Simulation summary

| crystal | space group | system | theory | remark | result |
|---|---|---|---|---|---|
| BaHg2Ga3 | P6/mmm | - | PBEsol | - | near-Fermi-level density of states (DOS, window half-width ≈ 0.4 eV) 0.406 states/eV per atom |
| Pt3TeSe4S | Cm | - | HSE06+D3(BJ) | - | near-Fermi-level density of states (DOS, window half-width ≈ 0.4 eV) 0.138 states/eV per atom |
| Pd2Cd5In | P3m1 | - | N12 | - | near-Fermi-level density of states (DOS, window half-width ≈ 0.4 eV) 0.318 states/eV per atom |
| IrNi3Se8 | - | neutral vacant nickel site (VNi) in a sheet, periodic cell with 36 atoms | HSE06 | - | near-Fermi-level density of states (DOS, window half-width ≈ 0.4 eV) 0.224 states/eV per atom |
| NbMo3Al2C2 | P3m1 | germanium dopant on an aluminum site (GeAl) (next to 6 Al, 3 Mo and 3 Nb), substitution level 1/8 | PBEsol | - | near-Fermi-level density of states (DOS, window half-width ≈ 0.4 eV) 0.555 states/eV per atom |
| Hf5Ti3C8 | Cm | nitrogen dopant on a carbon site (NC) (site 4 of 8), substitution level 1/24 | r2SCAN | - | near-Fermi-level density of states (DOS, window half-width ≈ 0.4 eV) 0.131 states/eV per atom |
| WSi4C5 | R3m | - | r2SCAN+SOC | - | near-Fermi-level density of states (DOS, window half-width ≈ 0.4 eV) 0.231 states/eV per atom |
| Ta4CoP | I422 | - | r2SCAN-L | - | near-Fermi-level density of states (DOS, window half-width ≈ 0.4 eV) 0.625 states/eV per atom |
| PtTa2Se6 | - | neutral Pt-on-Se antisite (site 2 of 3) in a sheet, 27-atom cell | r2SCAN | - | near-Fermi-level density of states (DOS, window half-width ≈ 0.4 eV) 0.154 states/eV per atom |
| La8Sb4AsS3 | C2/m | - | PBEsol | - | near-Fermi-level density of states (DOS, window half-width ≈ 0.4 eV) 0.392 states/eV per atom; Voigt–Reuss–Hill shear modulus 37.05 GPa; Young's modulus (Voigt–Reuss–Hill average) 93.96 GPa; E_mix (ref. La8As5S3 and La8Sb5S3, both R-3m) 19.24 meV/atom; polycrystalline Poisson's ratio ν (Hill average) 0.268; polycrystalline P-wave velocity 4.341 km s⁻¹ |
| Pt3Pd4Au | C2/m | neutral palladium-on-gold antisite defect (PdAu), periodic cell with 32 atoms | r2SCAN+SOC | - | near-Fermi-level density of states (DOS, window half-width ≈ 0.4 eV) 1.368 states/eV per atom |
| CaPd2Au10 | P-1 | neutral vacant gold site (VAu) (14-fold site), periodic cell with 26 atoms | PBEsol | - | near-Fermi-level density of states (DOS, window half-width ≈ 0.4 eV) 0.354 states/eV per atom |
| MgNbGa2 | P4/mmm | - | PBEsol | - | near-Fermi-level density of states (DOS, window half-width ≈ 0.4 eV) 0.562 states/eV per atom |
| Sc4AlN3 | P63/mmc | gallium dopant on an aluminum site (GaAl), 25% Ga substitution | HSE06 | - | near-Fermi-level density of states (DOS, window half-width ≈ 0.4 eV) 0.179 states/eV per atom |
| LaPdZn | Pnma | Li substituting for Zn, 1 in 8 | r2SCAN | - | near-Fermi-level density of states (DOS, window half-width ≈ 0.4 eV) 0.635 states/eV per atom |
| PdAuAg6 | P-6m2 | copper dopant on a gold site (CuAu), substitution level 1/6 | HISS | - | near-Fermi-level density of states (DOS, window half-width ≈ 0.4 eV) 0.209 states/eV per atom |
| Pt2SnSb3 | Pm | lead dopant on an antimony site (PbSb) (site 3 of 3), 16.7% Pb substitution | r2SCAN+rVV10+SOC | - | near-Fermi-level density of states (DOS, window half-width ≈ 0.4 eV) 0.290 states/eV per atom |
| Ba2Au3SnSb4 | C222 | - | SOGGA11 | - | near-Fermi-level density of states (DOS, window half-width ≈ 0.4 eV) 0.329 states/eV per atom |
| HfZr4Se7Te3 | P3m1 | neutral hafnium-on-zirconium antisite defect (HfZr) (site 2 of 4), periodic cell with 45 atoms | HSE06+D3(BJ) | - | near-Fermi-level density of states (DOS, window half-width ≈ 0.4 eV) 0.137 states/eV per atom |
| SrPdSb | P63/mmc | (11-20) facet, film 6.7 angstroms in thickness | r2SCAN | - | near-Fermi-level density of states (DOS, window half-width ≈ 0.4 eV) 0.883 states/eV per atom |
| Pt2Cu5Ge | Pbam | neutral Cu-on-Pt antisite, 32-atom cell | PBEsol | - | near-Fermi-level density of states (DOS, window half-width ≈ 0.4 eV) 0.340 states/eV per atom |
| BaIrRhB2 | I-4m2 | - | optB88-vdW | - | near-Fermi-level density of states (DOS, window half-width ≈ 0.4 eV) 0.264 states/eV per atom |
| Sc6Si2Te3Se | P-1 | neutral selenium-on-tellurium antisite defect (SeTe) (site 1 of 2), periodic cell with 36 atoms | r2SCAN+SOC | - | near-Fermi-level density of states (DOS, window half-width ≈ 0.4 eV) 0.366 states/eV per atom |
| Sn2GeSi | P63mc | indium dopant on a tin site (InSn) (next to 1 Ge and 3 Sn), substitution level 1/16 | r2SCAN | doubtful | near-Fermi-level density of states (DOS, window half-width ≈ 0.4 eV) 0.170 states/eV per atom |